First-principles data

With PBE, we obtain for Li3Bi (space group P63/mmc) (-2.4% uniaxial strain along [0001]) a mean electron mass of 0.27 electron masses.
With PBE+D3(BJ), we obtain for HfPtS4 (space group P2/m) (-1.5% [100] uniaxial strain) a mean electron mass of 0.42 electron masses.
Calculations on NiAs-type SnCu (+1% strain along the [0001] axis, no transverse cell relaxation) with PBEsol yield a lowest optical phonon at the zone centre (negative if imaginary) of 113.4 cm⁻¹.
Calculations on TaSiC2 (space group P3m1) (biaxially strained by -0.5% in the (0001) plane) with PBEsol yield a lattice constant a of 3.185 Å, a lattice constant c of 10.97 Å, a density of 8.030 g/cm³, a mean distance to the nearest neighbour of 1.961 Å, a shortest distance from C to its first shell of neighbours of 1.914 Å and a longest distance from C to its first shell of neighbours of 2.160 Å.
With rVV10, we obtain for ScB3N4 (space group Imm2) a density of states within about 0.2 eV of the Fermi level of 0.116 states/eV per atom.
Calculations on Ru3NiSi4 (space group Pm) with PBEsol yield a volume of 13 Å³ per atom.
With GFN1-xTB (tight binding), we obtain for ordered Ge0.8Si0.2 (space group Imma) (biaxially strained by -1.5% in the (010) plane) a volume of 23 Å³ per atom.
Calculations on ordered Ga0.5Al0.5Sb (space group P3m1) with PBEsol yield an elastic constant C33 of 112.3 GPa, an elastic constant C44 of 23.22 GPa, a Poisson's ratio (Hill average) of 0.266, a Vickers hardness (empirical estimate) of 4.422 GPa, a longitudinal speed of sound in a polycrystal of 4.337 km/s and a transverse speed of sound in a polycrystal of 2.450 km/s. In the lab, Ga0.5Al0.5Sb (alloy, F-43m) shows a Knoop hardness of 335 kgf/mm² (polycrystal).
With MACE-MPA-0 (machine-learned potential), we obtain for Na4RuO4 (space group I4/m) an elastic constant C44 of 22.17 GPa, a Poisson's ratio (Hill average) of 0.251, a longitudinal speed of sound in a polycrystal of 4.702 km/s, a transverse speed of sound in a polycrystal of 2.711 km/s and an elastic Debye temperature of 372.4 K.
With PET-OMat-S (machine-learned potential), we obtain for RuSi2 (space group I4/mmm) an energy relative to the fluorite structure of 86.67 meV/atom.
Calculations on Si3GeN4SeO (space group P1) (biaxially strained by +1.5% in the (100) plane) with r2SCAN yield a longest distance from Se to its first shell of neighbours of 2.290 Å and a strain normal to the (100) plane of -0.517 %.
Calculations on NaSbTe2 (space group R-3m) with PBE+D3(BJ) yield a mean electron mass of 0.13 electron masses.
Calculations on ScNbPb4 (space group I422) with PBEsol yield a density of states within about 0.2 eV of the Fermi level of 0.705 states/eV per atom.
Calculations on defect stannite zinc indium selenide (space group I-42m) with LDA yield a hole mass (harmonic mean over directions) of 0.219 m_e.
Calculations on LiMg2 (space group P63/mmc) (-2% uniaxial strain along [0001]) with MEAM (force field) yield a volume of 21 Å³ per atom.
With PBE0, we obtain for ordered Al0.375Ga0.625N (space group Pmm2) a calculated smallest direct gap of 3.856 eV.